First-principles data

amorphous SiO2 with 4.1 OH per nm², reaction C4H11O3Si* + H* → Si(nBu)(OH)3 at a full inhibitor layer of butyltrihydroxysilane (bound by Si(nBu)(OH)3 + H* → SiC4H11O2* + H2O; 2.8 per nm²), 1.45 nm² cell / transition-state theory on r2SCAN+rVV10 (remark: this method missed its lab check on layers' densities and losses; one patch of a glass that a learned potential made; the slab has a lower form) / Arrhenius activation energy of desorption of the gaseous product (250 °C) 1.30 eV / log10 of the prefactor of desorption of the gaseous product in s⁻¹ (250 °C) 19.3 / log10 of the rate constant of desorption of the gaseous product in s⁻¹ (250 °C) 6.8
amorphous Si3N4 with 4.3 NH2 and 4.3 NH per nm², reaction N-H* + HfCp2Me2 → N-Hf(C5H5)2Me* + CH4 (HfCp2Me2 = bis(cyclopentadienyl)dimethylhafnium), 1.16 nm² cell, gas at 10 Pa / transition-state theory on HSE06-D3(BJ)//r2SCAN+rVV10 (remark: not checked against measurements; its edge-sharing tetrahedra may be unusually reactive; one patch of a glass that a learned potential made; the slab has a lower form) / Arrhenius activation energy of desorption of the gaseous product (250 °C) 0.10 eV / log10 of the rate constant of desorption of the gaseous product in s⁻¹ (250 °C) 12.6